Computed values

CuAu-type CuInTe2, external pressure of 2 GPa; LDA; shear modulus (Hill average): 21.03 GPa; Young's modulus (Hill average): 56.83 GPa; elastic constant C11: 96.81 GPa; elastic constant C12: 38.18 GPa; elastic constant C13: 54.63 GPa; elastic constant C33: 83.46 GPa [measured: CuInTe2 (chalcopyrite, I-42d) at ambient pressure: Young's modulus 64 GPa (ultrasound)]
YLuSi2O7 [C2/c, monoclinic]; MACE-MPA-0 (machine-learned potential); transverse speed of sound in a polycrystal: 3.574 km/s; elastic Debye temperature: 504.9 K